First-principles data

Task: estimate the r²SCAN result for CaMg2AgAu4 [R-3m].
Answer: states at the Fermi level 0.31 per eV per atom

Q: What does r²SCAN give for Sr2Ca6La [P-6m2]?
A: The states at the Fermi level is 0.67 per eV per atom.